DFT results

amorphous InGaZnO4 (cooled at 3 K/ps), In atom (with a share of the trapped electrons; neighbours O at 2.10, 2.10, 2.14, 2.29 and 2.32 Å; nearest metal Ga at 2.99 Å; 2.0 Å from the defect) at an O vacancy (charge 0; the missing O was bonded to 3 In and 1 Zn; nearest metals In at 1.4 Å, In at 2.0 Å, In at 2.7 Å, Zn at 2.7 Å and Ga at 3.1 Å) / LAK on r2SCAN geometries (remark: such values missed their lab check, which had only other elements; a learned potential made the glass; it may ionize in a larger cell) / quadrupole coupling C_Q of ¹¹⁵In 74 MHz / field-gradient asymmetry η 0.83